Simulation summary

| Formula | Symmetry | Case | Method | Energy of hydrogen adsorption with the revised Perdew–Burke–Ernzerhof (RPBE) functional [eV] | RPBE adsorption energy of CO [eV] | RPBE adsorption energy of H relative to that of CO [eV] |
|---|---|---|---|---|---|---|
| CsRu2P2 | I4/mmm | (001) surface | RPBE | 0.06 | -0.16 | 0.22 |